Calculated properties

With DFT-PBEsol, we obtain for the (001) surface of InTeS in Cmcm (14.2 Å film) a surface energy of 0.24 J/m².
With r²SCAN+rVV10, we obtain for the (112̄0) surface of PbAl₂ZrO₆ in P3̄m1 (5.2-Å-thick slab) an electron affinity of 2.77 eV.
With DFT-PBEsol, we obtain for ZnMg₃S₄ in Fmm2 a mean electron mass of 0.23 electron masses.
With DFT-r2SCAN, we obtain for the (0 1 0) surface of TlInTiF₆ in Cm (9.1-Å-thick slab) an ionization potential of 6.74 eV.
With DFT-r2SCAN, we obtain for the (1 0 0) surface of BaCaCdAsBi in Cmc2₁ (6.8-Å-thick slab) an electron affinity of 3.21 eV.
Calculations on the (1 0 0) surface of La₆ZnIn₅ in Cmmm (8.2-Å-thick slab) with AM05 (remark: doubtful: it includes the strain energy of another functional's geometry) yield a surface energy of 0.93 J/m².
Calculations on C substituting for N (next to 5 Ta) in Ta5MoN6 in P31m (1 in 18) with DFT-HSE06 yield a density of states within about 0.4 eV of the Fermi level of 0.148 states/eV per atom.
With DFT (LDA), we obtain for the (1 1 0) surface of Ti₂WNi in P4/mmm (6.6-Å-thick slab) a work function of 4.29 eV.
With BEEF-vdW, we obtain for V₂CoNi₅ in I4/mmm a net moment of 0.14 μB per atom.
Calculations on the (0001) surface of MnNi₃ in P6₃/mmc (6.1-Å-thick slab) with HISS (remark: doubtful) yield a density of states within about 0.2 eV of the Fermi level of 0.169 states/eV per atom and a spin polarisation near the Fermi level of 10.20 %.
With DFT-HSE06, we obtain for a thin (110)-oriented layer of TaNi₂Al (ca. 13 Å thick, outermost nickel exchanged for cobalt) a computed band gap of 0.00 eV.
Calculations on an Al dopant on a Fe site (Al_Fe) (next to 3 Co, 7 Fe and 4 Ge) in Fe₄CoGe₂ in R3̄m (1/16 substitution) with PET-OMat-S (machine-learned potential) yield a substitution energy of 0.14 eV.
Calculations on the (0001) surface of heazlewoodite (trinickel disulfide) (9.3-Å-thick slab) with r²SCAN+rVV10 yield a density of states within about 0.2 eV of the Fermi level of 0.813 states/eV per atom.
With DFT-PBEsol, we obtain for NbRhAl₂ in Cmmm a volume of 14.7 Å³ per atom.
Calculations on the (112̄0) surface of Cd₂SSe in P3m1 (8.4-Å-thick slab) with HSE06@PBE yield a computed smallest direct gap of 2.523 eV.
With MACE-MPA-0 (machine-learned potential), we obtain for WPtNi in I4mm a bulk modulus of 243 GPa.
Calculations on an As dopant on a Co site (As_Co) in Heusler MnCo₂Ge (As doping level: 25%) with DFT-PBEsol yield a density of states within about 0.4 eV of the Fermi level of 0.919 states/eV per atom, a spin polarisation near the Fermi level of -26.86 %, a net spin moment of the cell of 7.774 μB and a largest spin moment on one atom of 2.845 μB.
Calculations on the (010) surface of Sr2Ag2Ga in C2/c (12.1 Å film) with DFT-HSE06 yield a work function of 2.86 eV.
With DFT-PBEsol, we obtain for a neutral O interstitial (Oᵢ) in HfTa₃C₄ in Cmmm (supercell size: 32 atoms, reference: pure elements) a defect formation energy of 1.76 eV.
With DFT-PBEsol, we obtain for the (1 0 0) surface of Ta₂NbMo₅ in I4/mmm (9.0-Å-thick slab) a surface energy of 3.01 J/m².
Calculations on a Zn dopant on a Si site (Zn_Si) in ditantalum silicide in I4/mcm (1/8 substitution) with DFT-PBEsol yield a density of states within about 0.4 eV of the Fermi level of 0.589 states/eV per atom.
Calculations on a neutral N vacancy (site 1 of 2) in In5N2As2Sb in Cm (30-atom cell) with DFT-PBEsol yield a density of states within about 0.4 eV of the Fermi level of 0.244 states/eV per atom.
With DFT-PBEsol, we obtain for the (11-20) surface of FeIr2Pd in R-3m (6.7 Å film) a net moment of 0.66 μB per atom.
Calculations on YLu₃Sc₄In₂N₁₀ in C2 with MACE-MPA-0 (machine-learned potential) yield a volume of 12.6 Å³ per atom.